formula & case & theory & remark & harmonic frequency [cm-1] \\
\hline
α-cristobalite SiO$_2$(101) slab bearing 4.9 single silanols (≡Si-OH) per square nanometer of surface & band of the scissor of CH2 bonded to C and Zn (one mode per cell) at the reacting site after the step Hf-O-H* + ZnEt2 → Hf-O-ZnEt* + C2H6 (earlier: HfCl4 binds at O-H and loses Cl as HCl, then H2O replaces the grafted group's Cl with OH, releasing HCl (three times)), in-plane cell area of 1.6 nm² & rev-vdW-DF2 & such values missed their lab check in r2SCAN+rVV10; the product may have lower forms & 1401 \\